{"formula": "CaAu₄Zn₂Sn", "sg": "R3̄m, No. 166", "xc": "r2SCAN", "plasma frequency [eV]": 5.70, "rms Fermi velocity [×10⁵ m/s]": 8.13, "resistivity times mean free path [×10⁻¹⁶ Ω m²]": 13.4, "lowest plasma frequency [eV]": 4.01, "highest plasma frequency [eV]": 6.38, "resistivity times mean free path along best axis [×10⁻¹⁶ Ω m²]": 11.4}
{"formula": "La₄Ir₂F", "sg": "Fd3̄m, No. 227", "xc": "r2SCAN", "plasma frequency [eV]": 2.21, "rms Fermi velocity [×10⁵ m/s]": 2.88, "resistivity times mean free path [×10⁻¹⁶ Ω m²]": 33.4, "spin polarisation of current [%]": 67}
{"formula": "TiPdIn₂", "sg": "Cmcm, No. 63", "xc": "r2SCAN", "plasma frequency [eV]": 2.53, "rms Fermi velocity [×10⁵ m/s]": 3.74, "resistivity times mean free path [×10⁻¹⁶ Ω m²]": 30.8, "lowest plasma frequency [eV]": 1.55, "highest plasma frequency [eV]": 2.93, "resistivity times mean free path along best axis [×10⁻¹⁶ Ω m²]": 23.9}
{"formula": "HfZrRh", "sg": "P4/mmm, No. 123", "xc": "r2SCAN", "plasma frequency [eV]": 3.98, "rms Fermi velocity [×10⁵ m/s]": 4.06, "resistivity times mean free path [×10⁻¹⁶ Ω m²]": 13.6, "lowest plasma frequency [eV]": 3.50, "highest plasma frequency [eV]": 4.20, "resistivity times mean free path along best axis [×10⁻¹⁶ Ω m²]": 12.3}
{"formula": "Ba₄Pt₂Zn", "sg": "Cm, No. 8", "xc": "r2SCAN", "plasma frequency [eV]": 1.93, "rms Fermi velocity [×10⁵ m/s]": 2.83, "resistivity times mean free path [×10⁻¹⁶ Ω m²]": 39.9, "lowest plasma frequency [eV]": 1.77, "highest plasma frequency [eV]": 2.05, "resistivity times mean free path along best axis [×10⁻¹⁶ Ω m²]": 35.3}
{"formula": "AlSi₂Te₆", "sg": "C2/c, No. 15", "xc": "r2SCAN+rVV10", "plasma frequency [eV]": 1.54, "rms Fermi velocity [×10⁵ m/s]": 3.31, "resistivity times mean free path [×10⁻¹⁶ Ω m²]": 71.8, "lowest plasma frequency [eV]": 0.49, "highest plasma frequency [eV]": 2.54, "resistivity times mean free path along best axis [×10⁻¹⁶ Ω m²]": 27.2}
{"formula": "YNiRu₂Ga₄", "sg": "R3̄m, No. 166", "xc": "r2SCAN", "plasma frequency [eV]": 3.96, "rms Fermi velocity [×10⁵ m/s]": 4.12, "resistivity times mean free path [×10⁻¹⁶ Ω m²]": 14.5, "lowest plasma frequency [eV]": 2.52, "highest plasma frequency [eV]": 4.51, "resistivity times mean free path along best axis [×10⁻¹⁶ Ω m²]": 11.9}
{"formula": "La₂Re₃B₇", "sg": "Pcca, No. 54", "xc": "r2SCAN", "plasma frequency [eV]": 1.42, "rms Fermi velocity [×10⁵ m/s]": 2.06, "resistivity times mean free path [×10⁻¹⁶ Ω m²]": 54.6, "lowest plasma frequency [eV]": 1.29, "highest plasma frequency [eV]": 1.51, "resistivity times mean free path along best axis [×10⁻¹⁶ Ω m²]": 44.9}
{"formula": "Y₂Mn₅B₄", "sg": "Fmmm, No. 69", "xc": "r2SCAN", "plasma frequency [eV]": 2.36, "rms Fermi velocity [×10⁵ m/s]": 2.56, "resistivity times mean free path [×10⁻¹⁶ Ω m²]": 24.0, "lowest plasma frequency [eV]": 2.12, "highest plasma frequency [eV]": 2.62, "resistivity times mean free path along best axis [×10⁻¹⁶ Ω m²]": 20.0}
{"formula": "BaAu₂Sn₂", "sg": "I4/mmm, No. 139", "xc": "r2SCAN", "plasma frequency [eV]": 5.29, "rms Fermi velocity [×10⁵ m/s]": 8.76, "resistivity times mean free path [×10⁻¹⁶ Ω m²]": 15.8, "lowest plasma frequency [eV]": 5.21, "highest plasma frequency [eV]": 5.33, "resistivity times mean free path along best axis [×10⁻¹⁶ Ω m²]": 15.3}
{"formula": "ordered TaW₀.₅Mo₀.₅", "sg": "Fm3̄m, No. 225", "xc": "r2SCAN", "plasma frequency [eV]": 8.01, "rms Fermi velocity [×10⁵ m/s]": 7.43, "resistivity times mean free path [×10⁻¹⁶ Ω m²]": 6.59}
{"formula": "Pd₃Zn₂Si", "sg": "Cmmm, No. 65", "xc": "r2SCAN", "plasma frequency [eV]": 6.60, "rms Fermi velocity [×10⁵ m/s]": 8.21, "resistivity times mean free path [×10⁻¹⁶ Ω m²]": 9.57, "lowest plasma frequency [eV]": 6.24, "highest plasma frequency [eV]": 6.97, "resistivity times mean free path along best axis [×10⁻¹⁶ Ω m²]": 9.06}
{"formula": "Ba₄Fe₃O₁₀", "sg": "I4/mmm, No. 139", "xc": "r2SCAN+U", "plasma frequency [eV]": 2.31, "rms Fermi velocity [×10⁵ m/s]": 4.80, "resistivity times mean free path [×10⁻¹⁶ Ω m²]": 50.6, "lowest plasma frequency [eV]": 0.26, "highest plasma frequency [eV]": 2.82, "resistivity times mean free path along best axis [×10⁻¹⁶ Ω m²]": 34.2}
{"formula": "LaNiCuGaSn", "sg": "P4/nmm, No. 129", "xc": "r2SCAN", "plasma frequency [eV]": 4.48, "rms Fermi velocity [×10⁵ m/s]": 4.97, "resistivity times mean free path [×10⁻¹⁶ Ω m²]": 13.0, "lowest plasma frequency [eV]": 3.65, "highest plasma frequency [eV]": 4.85, "resistivity times mean free path along best axis [×10⁻¹⁶ Ω m²]": 11.0}
{"formula": "CsCuScTe₃", "sg": "P2₁/m, No. 11", "xc": "r2SCAN+rVV10", "plasma frequency [eV]": 2.28, "rms Fermi velocity [×10⁵ m/s]": 4.43, "resistivity times mean free path [×10⁻¹⁶ Ω m²]": 45.1, "lowest plasma frequency [eV]": 0.15, "highest plasma frequency [eV]": 2.96, "resistivity times mean free path along best axis [×10⁻¹⁶ Ω m²]": 26.8}
{"formula": "Co₄Al₁₃", "sg": "C2/m, No. 12", "xc": "r2SCAN", "plasma frequency [eV]": 3.24, "rms Fermi velocity [×10⁵ m/s]": 5.07, "resistivity times mean free path [×10⁻¹⁶ Ω m²]": 25.3, "lowest plasma frequency [eV]": 2.81, "highest plasma frequency [eV]": 3.71, "resistivity times mean free path along best axis [×10⁻¹⁶ Ω m²]": 19.9}